* bare Mo(110) versus amorphous SiO2 with 4.1 OH per nm², initial uptake of TaCl5 after the inhibitor (dimethylamino)trimethylsilane (100 Pa; a full layer wherever it stays), precursor at 10 Pa: transition-state theory on rev-vdW-DF2//r2SCAN+rVV10 (no better than guessing on published processes) (remark: this method missed its lab check on sticking probabilities; first steps on ideal surfaces, not a film's selectivity; one patch of a glass that a learned potential made; the slab has a lower form; this approach missed its lab check on selectivity; uptake on Mo(110) may be too high) log10 uptake rate on Mo(110) minus log10 uptake rate on SiO2 at 250 °C 15.0